When an atomically thin sheet of SnPS3 is calculated with DFT-HSE06, the ionisation energy is 6.08 eV.